1. hydrogen interstitial in melt-quenched amorphous InGaZnO<sub>4</sub> (270 K/ps), N = 168 atoms, sample 5: HSE06 (relaxed in HSE06) + transition-state theory with r2SCAN prefactors (remark: a learned potential made the glass; the activation energy is too high, to judge by measurements) log10 of the defect diffusion coefficient in cm²/s at 100 °C, with the Fermi level at the CBM and trapping at charge -1 -15.6, log10 of the defect diffusion coefficient in cm²/s at 200 °C, with the Fermi level at the CBM and trapping at charge -1 -12.4, log10 of the defect diffusion coefficient in cm²/s at 300 °C, with the Fermi level at the CBM and trapping at charge -1 -10.4, log10 of the defect diffusion coefficient in cm²/s at 400 °C, with the Fermi level at the CBM and trapping at charge -1 -9.1